DFT results

Au3Ba2Bi4Cu (space group P-4m2, no. 115) was studied in r2SCAN+rVV10, where its heat of formation equals -0.51 eV/atom.